First-principles data

r2SCAN+rVV10 on rev-vdW-DF2 geometries predicts that an ordered monolayer of the thiol C4H10S (R-SH → RS* + H*, R = butyl, H* on a surface anion) on bare tetragonal SrTiO3(001), SrO-ended (remark: this kind of calculation missed its lab check; at one density or more, protons moved, so the layer isn't quite the equation's product) has an optimal packing density in terms of energy per molecule, comparing 3.3 and 4.95 of 3.30 molecules/nm².